compound & system & theory & remark & result \\
\hline
Ge(110) surface with each topmost Ge atom bonded to one H atom & etch step (*Ge)GeF3 → *GeF + GeF2(g) (GeF2 leaving; once the site has reacted with 2 HF), 1.36 nm² cell & transition-state theory on rev-vdW-DF2//r²SCAN+rVV10 & r2SCAN+rVV10 missed its lab check on barriers & log₁₀[k(25 °C)/s⁻¹] for the barrier-crossing step 6.1; log₁₀[k(250 °C)/s⁻¹] for the barrier-crossing step 9.2; log₁₀[k(600 °C)/s⁻¹] for the barrier-crossing step 10.9 \\
α-cristobalite SiO2(101) with 4.9 F per nm² & etch step (*O)2SiF2 + F(g) → (*O)SiF3 + *O• (F• breaking the Si-O back bond, from the Si side; once the site has reacted with 1 HF), 1.63 nm² cell & transition-state theory on r²SCAN+rVV10 & this method missed its lab check on barriers; a barrierless path may exist; semilocal DFT tends to lower or remove radicals' barriers & log10 of the first-order rate constant in s⁻¹ for reaction of the adsorbed reactant at 25 °C 11.1; log10 of the first-order rate constant in s⁻¹ for reaction of the adsorbed reactant at 250 °C 11.5; log10 of the first-order rate constant in s⁻¹ for reaction of the adsorbed reactant at 600 °C 11.7 \\
clean a-Al$_{2}$O$_{3}$ & ligand transfer O* + NbCl5 → O-NbCl4* + Cl*, which hands Cl to a top Al atom (originally bonded to 3 O), 1.11 nm² cell & transition-state theory on RPBE//r²SCAN+rVV10 & not checked against measurements; a higher saddle may lie on the way; a ligand has nearly transferred in the adsorbed state; one patch of a glass that a learned potential made & log10 of the first-order rate constant in s⁻¹ for reaction of the adsorbed reactant at 150 °C 0.7; log10 of the first-order rate constant in s⁻¹ for reaction of the adsorbed reactant at 250 °C 2.9; log10 of the first-order rate constant in s⁻¹ for reaction of the adsorbed reactant at 350 °C 4.4 \\
hydroxylated monoclinic HfO$_{2}$(001) surface bearing 7.6 bridging OH per nm² & reaction O-H* + O-SiH2(NEt2)* → (O)2SiH2* + HNEt2 (later ligand exchange; following O-H* + SiH2(NEt2)2 → O-SiH2(NEt2)* + HNEt2; the grafted Si is bonded to one O of the surface), 1.06 nm² cell & transition-state theory on r²SCAN+rVV10 & this method missed its lab check on barriers & common logarithm of the barrier-crossing rate coefficient in s⁻¹ at 100 °C 0.5; common logarithm of the barrier-crossing rate coefficient in s⁻¹ at 200 °C 3.0; common logarithm of the barrier-crossing rate coefficient in s⁻¹ at 300 °C 4.7; common logarithm of the barrier-crossing rate coefficient in s⁻¹ at 400 °C 5.9 \\
W(110), with half a layer of O in threefold hollows (2×1) & reaction N2H4 → NHNH2* + H* (dissociative adsorption), 1.13 nm² cell & transition-state theory on RPBE//r²SCAN+rVV10 & r2SCAN+rVV10 missed its lab check on barriers & log₁₀ of the first-order rate constant for reaction from the adsorbed state, in s⁻¹, at 100 °C 7.7; log₁₀ of the first-order rate constant for reaction from the adsorbed state, in s⁻¹, at 200 °C 8.8; log₁₀ of the first-order rate constant for reaction from the adsorbed state, in s⁻¹, at 300 °C 9.6; log₁₀ of the first-order rate constant for reaction from the adsorbed state, in s⁻¹, at 400 °C 10.1 \\
otherwise clean GaAs(001)-c(4×4)α & reaction AsH2C(CH3)3(g) + CH3* → AsHC(CH3)3* + CH4(g) (exchange with a surface group; the molecule's H atom bonds to the surface group's C atom, and the rest of the molecule stays on the surface) at a surface Ga atom, a neighbouring As bears H, the dimer is the middle one of its block, 1.28 nm² cell & transition-state theory on r²SCAN+rVV10 & not checked against measurements & log₁₀ of the first-order rate constant for reaction from the adsorbed state, in s⁻¹, at 400 °C 1.4; log₁₀ of the first-order rate constant for reaction from the adsorbed state, in s⁻¹, at 550 °C 3.4; log₁₀ of the first-order rate constant for reaction from the adsorbed state, in s⁻¹, at 700 °C 4.8 \\
InN(0001)-2x2 (N adatoms, otherwise H-covered) & reaction C2H5* + H* → C2H6(g) (recombinative desorption) at an adatom and the nearest rest atom (N-C2H5 and In-H), 1.30 nm² cell & transition-state theory on RPBE//r²SCAN+rVV10 & r2SCAN+rVV10 missed its lab check on barriers & base-10 logarithm of the barrier-crossing rate constant in s⁻¹ at 400 °C -12.5; base-10 logarithm of the barrier-crossing rate constant in s⁻¹ at 550 °C -7.6; base-10 logarithm of the barrier-crossing rate constant in s⁻¹ at 700 °C -4.2 \\
clean Y$_{2}$O$_{3}$(111) surface of the bixbyite phase & ligand transfer O* + NbCl5 → O-NbCl4* + Cl*, which hands Cl to a top Y atom (originally bonded to 5 O), 1.94 nm² cell & transition-state theory on rev-vdW-DF2//r²SCAN+rVV10 & not checked against measurements; a higher saddle may lie on the way; the ligand ends on another atom & log10 of the first-order rate constant in s⁻¹ for reaction of the adsorbed reactant at 150 °C -6.0; log10 of the first-order rate constant in s⁻¹ for reaction of the adsorbed reactant at 250 °C -2.4; log10 of the first-order rate constant in s⁻¹ for reaction of the adsorbed reactant at 350 °C 0.1 \\
otherwise H-covered Ge(111) & reaction CH3* + H* → CH4(g) (recombinative desorption) at two neighbouring top atoms (Ge-CH3 and Sn-H), 1.25 nm² cell & transition-state theory on HSE06-D3(BJ)//r²SCAN+rVV10 & r2SCAN+rVV10 missed its lab check on barriers & base-10 logarithm of the barrier-crossing rate constant in s⁻¹ at 300 °C -7.5; base-10 logarithm of the barrier-crossing rate constant in s⁻¹ at 400 °C -4.4; base-10 logarithm of the barrier-crossing rate constant in s⁻¹ at 500 °C -2.1 \\
β-phase Si$_{3}$N$_{4}$(0001) at coverages of 6.0 NH$_{2}$ nm⁻² and 6.0 NH nm⁻² & reaction N-H* + AlMeCl2 → N-AlCl2* + CH4 (first ligand exchange), 1.50 nm² cell & transition-state theory on HSE06-D3(BJ)//r²SCAN+rVV10 & r2SCAN+rVV10 missed its lab check on barriers & log10 of the first-order rate constant in s⁻¹ for barrier crossing from the adsorbed state at 100 °C -7.4; log10 of the first-order rate constant in s⁻¹ for barrier crossing from the adsorbed state at 200 °C -3.0; log10 of the first-order rate constant in s⁻¹ for barrier crossing from the adsorbed state at 300 °C -0.1; log10 of the first-order rate constant in s⁻¹ for barrier crossing from the adsorbed state at 400 °C 2.0 \\
Si$_{0.5}$Ge$_{0.5}$(100)(2×1) with two H per dimer (one on each atom) & etch step (*Ge)(*Si)(*SiH)GeF + HF(g) + H2O(g) → (*Ge)(*SiH)GeF2 + *SiH + H2O(g) (HF breaking the Ge-Si back bond, with H2O as the proton's relay), at the Ge that starts bonded to F at 1.77, Si at 2.40, Si at 2.47 and Ge at 2.44 Å, whose 2.40 Å bond breaks, 1.22 nm² cell & transition-state theory on r²SCAN+rVV10 & this method missed its lab check on barriers; one random arrangement of the alloy & base-10 logarithm of the first-order rate constant in s⁻¹ for reaction of the adsorbed reactant at 25 °C -15.8; base-10 logarithm of the first-order rate constant in s⁻¹ for reaction of the adsorbed reactant at 250 °C -4.2; base-10 logarithm of the first-order rate constant in s⁻¹ for reaction of the adsorbed reactant at 600 °C 2.0 \\
adatom-reconstructed clean Si(111)-2×2 & reaction Al(CH3)3(g) → Al(CH3)2* + CH3* (dissociative adsorption; Al(CH3)2 goes to the Si rest atom and CH3 to the Si adatom) at an adatom and the nearest rest atom (bare Si and bare Si), 1.54 nm² cell & transition-state theory on HSE06-D3(BJ)//r²SCAN+rVV10 & r2SCAN+rVV10 missed its lab check on barriers & log₁₀ of the first-order rate constant for reaction from the adsorbed state, in s⁻¹, at 400 °C 11.3; log₁₀ of the first-order rate constant for reaction from the adsorbed state, in s⁻¹, at 600 °C 11.6; log₁₀ of the first-order rate constant for reaction from the adsorbed state, in s⁻¹, at 800 °C 11.8; log₁₀ of the first-order rate constant for reaction from the adsorbed state, in s⁻¹, at 1000 °C 11.9 \\
ZrF$_{4}$ (amorphous) & ligand transfer F* + AlCl(CH3)2 → Cl* + AlF(CH3)2, which hands Cl to a top Zr atom (originally bonded to 6 F), 1.39 nm² cell & transition-state theory on HSE06-D3(BJ)//r²SCAN+rVV10 & r2SCAN+rVV10 missed its lab check on barriers; a higher saddle may lie on the way; a lower path may exist; one site of one small amorphous model; the products lie above the transition state & log10 of the first-order rate constant in s⁻¹ for reaction of the adsorbed reactant at 150 °C 7.3; log10 of the first-order rate constant in s⁻¹ for reaction of the adsorbed reactant at 250 °C 8.5; log10 of the first-order rate constant in s⁻¹ for reaction of the adsorbed reactant at 350 °C 9.3 \\
bare TiN(100) & reaction SiH3* → SiH2* + H* (further dissociation; following SiH3(NiPr2) → SiH3* + NiPr2*; the grafted Si is bonded to no atom of the surface), 1.16 nm² cell & transition-state theory on r²SCAN+rVV10 & not checked against measurements & base-10 logarithm of the barrier-crossing rate constant in s⁻¹ at 100 °C 0.7; base-10 logarithm of the barrier-crossing rate constant in s⁻¹ at 200 °C 3.2; base-10 logarithm of the barrier-crossing rate constant in s⁻¹ at 300 °C 4.8; base-10 logarithm of the barrier-crossing rate constant in s⁻¹ at 400 °C 5.9 \\
amorphous InGaZnO4 with 6.9 OH per nm² & reaction O-WCl4* + H2O → O-WCl3(OH)* + HCl (co-reactant's ligand exchange; following O-H* + WCl5 → O-WCl4* + HCl; the grafted W is bonded to one O and one OH of the surface), 1.16 nm² cell & transition-state theory on rev-vdW-DF2//r²SCAN+rVV10 & r2SCAN+rVV10 missed its lab check on barriers; a higher saddle may lie on the way; a lower path may exist; one patch of a glass that a learned potential made; the barrier may be largely the molecule's release from another site; the reference surface relaxed to a lower form; the starting fragment isn't quite the equation's & log₁₀ of the first-order rate constant for reaction from the adsorbed state, in s⁻¹, at 400 °C 3.8 \\
hydroxylated monoclinic ZrO2(-111), with 4.5 bridging OH per nm² & reaction O-H* + ZnEt2 → O-ZnEt* + C2H6 (first ligand exchange), 1.33 nm² cell & transition-state theory on rev-vdW-DF2//r²SCAN+rVV10 & r2SCAN+rVV10 missed its lab check on barriers; a higher saddle may lie on the way; a lower path may exist & log10 of the first-order rate constant in s⁻¹ for barrier crossing from the adsorbed state at 100 °C -0.8; log10 of the first-order rate constant in s⁻¹ for barrier crossing from the adsorbed state at 200 °C 2.0; log10 of the first-order rate constant in s⁻¹ for barrier crossing from the adsorbed state at 300 °C 3.8; log10 of the first-order rate constant in s⁻¹ for barrier crossing from the adsorbed state at 400 °C 5.0 \\
amorphous AlOF & ligand transfer F* + B(CH3)3 → CH3* + BF(CH3)2, which hands CH3 to a top Al atom (originally bonded to 4 F and 2 O), 1.39 nm² cell & transition-state theory on ωB97M-V//r²SCAN+rVV10 & r2SCAN+rVV10 missed its lab check on barriers; one site of one small amorphous model; the starting site has a lower form & log10 of the first-order rate constant in s⁻¹ for reaction of the adsorbed reactant at 150 °C -6.0; log10 of the first-order rate constant in s⁻¹ for reaction of the adsorbed reactant at 250 °C -2.6; log10 of the first-order rate constant in s⁻¹ for reaction of the adsorbed reactant at 350 °C -0.2 \\
bare Ta(110) & reaction Cl* + SiMe3* → SiMe3Cl (ligand's removal by a reducing agent's fragment; following SiMe3Cl → SiMe3* + Cl*; the grafted Si is bonded to three Ta of the surface), 1.23 nm² cell & transition-state theory on rev-vdW-DF2//r²SCAN+rVV10 & not checked against measurements; the products lie above the transition state & base-10 logarithm of the barrier-crossing rate constant in s⁻¹ at 100 °C -13.8; base-10 logarithm of the barrier-crossing rate constant in s⁻¹ at 200 °C -8.0; base-10 logarithm of the barrier-crossing rate constant in s⁻¹ at 300 °C -4.2; base-10 logarithm of the barrier-crossing rate constant in s⁻¹ at 400 °C -1.5 \\
(0001) facet of LaF$_{3}$ & ligand transfer F* + GaCl3 → Cl* + GaFCl2, which hands Cl to a top La atom (originally bonded to 9 F), 1.33 nm² cell & transition-state theory on r²SCAN+rVV10 & this method missed its lab check on barriers; a higher saddle may lie on the way; a lower path may exist; the products lie above the transition state & log10 of the first-order rate constant in s⁻¹ for reaction of the adsorbed reactant at 150 °C -0.7; log10 of the first-order rate constant in s⁻¹ for reaction of the adsorbed reactant at 250 °C 1.7; log10 of the first-order rate constant in s⁻¹ for reaction of the adsorbed reactant at 350 °C 3.4 \\
AlN (10$\bar{1}$0) surface, otherwise clean & reaction NH2* + H* → NH* + H2(g) (elimination from an adsorbed fragment; the group's H leaves with the other site's H) at two bonded surface atoms (Al-NH2 and N-H), 1.23 nm² cell & transition-state theory on rev-vdW-DF2//r²SCAN+rVV10 & not checked against measurements; a structure isn't fully relaxed; the surface rearranged as it relaxed & log₁₀ of the first-order rate constant for crossing the barrier from the start of the path, in s⁻¹, at 1100 °C -4.3; log₁₀ of the first-order rate constant for crossing the barrier from the start of the path, in s⁻¹, at 1350 °C -1.4; log₁₀ of the first-order rate constant for crossing the barrier from the start of the path, in s⁻¹, at 1600 °C 0.7 \\
θ-TaN(0001) terminated by a full layer of NH at the sites of the next N layer & reaction N-TaCl4* + NH2 → N-TaCl3(NH2)* + Cl (ligand's substitution by a radical; following N-H* + TaCl5 → N-TaCl4* + HCl; the grafted Ta is bonded to one N of the surface), 0.89 nm² cell & transition-state theory on RPBE//r²SCAN+rVV10 & not checked against measurements; its electronic state is in doubt; the products lie above the transition state & log₁₀ of the first-order rate constant for reaction from the adsorbed state, in s⁻¹, at 100 °C 6.4; log₁₀ of the first-order rate constant for reaction from the adsorbed state, in s⁻¹, at 200 °C 7.7; log₁₀ of the first-order rate constant for reaction from the adsorbed state, in s⁻¹, at 300 °C 8.5; log₁₀ of the first-order rate constant for reaction from the adsorbed state, in s⁻¹, at 400 °C 9.1 \\